{"compound": "MnMoAs", "system": "slab model of the (110) surface, roughly 8 angstroms thick, using the ordered phase's crystallographic axes, outermost manganese atoms replaced by chromium", "method": "DFT (PBEsol)", "magnetic moment [μB per atom]": 0.28}
{"compound": "(110)-oriented Zn2Y3Si4 surface", "space_group": "C2/m, no. 12", "system": "11.3 Å thick film", "method": "r²SCAN+D3(BJ)", "calculated band gap [eV]": 0.00}
{"compound": "BaHfWN4", "space_group": "P21/m", "system": "O substituting for N (site 1 of 3), 1 in 16", "method": "HSE06 hybrid DFT", "calculated widest gap near the Fermi level [eV]": 2.901, "calculated gap between filled and empty levels [eV]": 0.000}
{"compound": "NiCoW2", "space_group": "C2/m, no. 12", "method": "HSE06 hybrid DFT", "remark": "doubtful: it includes the strain energy of another functional's geometry", "formation energy [eV per atom]": 0.64}
{"compound": "Zn3CdS2Se2", "space_group": "Pm, no. 6", "system": "Mg-for-Zn substitution (site 2 of 3), 1 in every 12 substituted", "method": "GW (G0W0 from r²SCAN)", "calculated widest gap near the Fermi level [eV]": 2.511, "calculated gap between filled and empty levels [eV]": 2.511}
{"compound": "(11-20)-oriented Nb10Ge7 surface", "space_group": "P-31m, no. 162", "system": "7.8 Å thick film", "method": "DFT (PBEsol)", "surface energy [J/m²]": 2.35}
{"compound": "(010)-oriented Sn3Ni3Au surface", "space_group": "Cm, no. 8", "system": "6.0 Å thick film", "method": "HSE06 hybrid DFT", "work function [eV]": 4.53}
{"compound": "Co3NiAl4", "space_group": "P4/mmm", "system": "neutral O interstitial, 32-atom cell", "method": "DFT (PBEsol)", "density of states within about 0.4 eV of the Fermi level [states/eV per atom]": 0.512, "net spin moment of the cell [μB]": 0.000, "largest spin moment on one atom [μB]": 0.000}
{"compound": "La2CaO4", "space_group": "Fd-3m, no. 227", "system": "N-for-O substitution, 1 in every 32 substituted", "method": "SevenNet-0 (machine-learned potential)", "substitution energy [eV]": 5.02}
{"compound": "CoCuSn6", "space_group": "R-3", "system": "(10-10) surface, 5.3 Å film", "method": "BEEF-vdW", "remark": "doubtful: it includes the strain energy of another functional's geometry", "surface energy [J/m²]": 0.35}
{"compound": "Ga2Ag3Au8", "space_group": "Cmmm, no. 65", "system": "neutral Au-on-Ag antisite (10-fold site), 26-site supercell", "method": "r2SCAN meta-GGA", "mean outward shift of the defect site's first shell of neighbours [Å]": 0.000, "largest shift of a host atom [Å]": 0.038}
{"compound": "Cu4NiPtCo2", "space_group": "P3m1, no. 156", "method": "r²SCAN+rVV10", "density of states within about 0.2 eV of the Fermi level [states/eV per atom]": 0.564, "spin polarisation near the Fermi level [%]": -40.87, "largest spin moment on one atom [μB]": 1.957}
{"compound": "(001)-oriented ZnHf2C surface", "space_group": "Cmcm, no. 63", "system": "8.9 Å thick film", "method": "vdW-DF3-opt1", "density of states within about 0.2 eV of the Fermi level [states/eV per atom]": 0.541}
{"compound": "TiVMo2O6", "space_group": "R3", "system": "Sc substituting for Ti, 1 in 4", "method": "r2SCAN meta-GGA", "remark": "doubtful: the cells may differ in a second way, such as a distortion that only some of them made, so their differences needn't come from the stated change", "substitution energy [eV]": -1.56}
{"compound": "Au5YMg4", "space_group": "P4/mmm, no. 123", "system": "Cd-for-Mg substitution (next to 8 Au and 6 Mg), 1 in every 16 substituted", "method": "DFT-LDA", "density of states within about 0.4 eV of the Fermi level [states/eV per atom]": 0.385}
{"compound": "Sb3O4Cl", "space_group": "P2/c, no. 13", "system": "neutral O vacancy (2-fold site), 32-site supercell", "method": "RS-DDH", "calculated widest gap near the Fermi level [eV]": 3.215, "calculated gap between filled and empty levels [eV]": 3.215}
{"compound": "(0001)-oriented Au2Pd3Ca surface", "space_group": "R-3m, no. 166", "system": "21.0 Å thick film", "method": "SCAN+rVV10", "remark": "doubtful: it includes the strain energy of another functional's geometry", "surface energy [J/m²]": 1.33}
{"compound": "HgSbAs", "space_group": "P3m1, no. 156", "system": "Si-for-Sb substitution, 1 in every 9 substituted", "method": "r2SCAN meta-GGA", "substitution energy [eV]": 0.35}
{"compound": "Ir2RbCs3Cl2Br10", "space_group": "Pmm2, no. 25", "method": "DFT (PBEsol)", "volume [Å³ per atom]": 31.3}
{"compound": "pyrochlore-type indium disilicate", "system": "Ge-for-Si substitution, 1 in every 8 substituted", "method": "B3PW91", "calculated widest gap near the Fermi level [eV]": 3.871, "calculated gap between filled and empty levels [eV]": 3.871}
{"compound": "MgPd3Cu2", "space_group": "P-3m1", "system": "(10-10) surface, 11.1 Å film", "method": "DFT (PBEsol)", "surface energy [J/m²]": 1.85}
{"compound": "TaSn4S7Se3", "space_group": "P3m1", "system": "neutral Se vacancy (site 2 of 3), 45-atom cell, from the pure elements", "method": "rev-vdW-DF2", "remark": "doubtful: it includes the strain energy of another functional's geometry", "formation energy [eV]": 0.83}
{"compound": "Nb3TiS6", "space_group": "P6322, no. 182", "system": "Pb-for-Ti substitution, 1 in every 4 substituted", "method": "r2SCAN meta-GGA", "density of states within about 0.4 eV of the Fermi level [states/eV per atom]": 0.284, "spin polarisation near the Fermi level [%]": 64.65, "net spin moment of the cell [μB]": 2.443, "largest spin moment on one atom [μB]": 0.913}
{"compound": "(11-20)-oriented AgRb5As2 surface", "space_group": "R-3m, no. 166", "system": "8.9 Å thick film", "method": "PET-OMat-S (machine-learned potential)", "surface energy [J/m²]": 0.23}